First-principles data

An In atom (bonded to 5 O; to 6 O without the defect; 2.43 Å from the defect) at an O vacancy (charge +2; the missing O was bonded to 2 In and 1 Zn; nearest metals Zn at 2.1 Å, In at 2.2 Å, In at 2.4 Å, Ga at 3.1 Å and Ga at 3.4 Å) in am-InGaZnO₄ was studied in LAK on r2SCAN geometries (remark: such values missed their lab check, which had only other elements; a learned potential made the glass), where its nuclear quadrupole interaction constant C_Q(¹¹⁵In) equals 218 MHz.